DFT results

## CuInGa3 (space group P21/m), (010) facet, 7.8 Å thick film
DFT (r2SCAN) results
work function: 4.3 eV

## Ti6Al2O (space group P-3m1), (0001) surface, 13.9 Å film
GAM results
work function: 4.4 eV

## Ca3Zn (space group Pnma), (100) facet, 3.9 Å thick film
DFT (r2SCAN) results
work function: 2.4 eV

## RhCo (space group P4mm), (110) facet, 7.4 Å thick film
DFT (r2SCAN) results
remark: doubtful
work function: 4.7 eV